Sc₄SSe₅ (space group C2/m) was studied in r²SCAN+rVV10+SOC, where its density of states N(E) averaged over approximately EF ± 0.4 eV equals 0.111 states/eV per atom.

Within r²SCAN+SOC, indium on the zinc site (In_Zn) (12-fold site) in AgCu₄Zn₈ (space group C2/m) (substitution level 1/16) is found to have a density of states N(E) averaged over approximately EF ± 0.4 eV of 0.174 states/eV per atom.

Zirconium on the titanium site (Zr_Ti) (site 1 of 3) in Ti₄Ni₂P₃ (space group Amm2) (substitution level 1/16) was studied in GGA-PBEsol, where its density of states N(E) averaged over approximately EF ± 0.4 eV equals 0.566 states/eV per atom.

SrRhCoSn₂ (space group P4/nmm) was studied in HISS, where its density of states N(E) averaged over approximately EF ± 0.4 eV equals 0.446 states/eV per atom.